First-principles data

HISS predicts that an O vacancy near the interface of monoclinic-phase HfO2(001) on an amorphous SiO2 layer (1.5 Å inside the m-HfO2 layer, measured from interface 1) (remark: one site in one model; shallow levels aren't counted) has a favoured charge state with the Fermi level at the valence band edge of monoclinic HfO2 of 2 e and a thermodynamically stable charge q with E_F at E_C of monoclinic HfO2 of -1 e.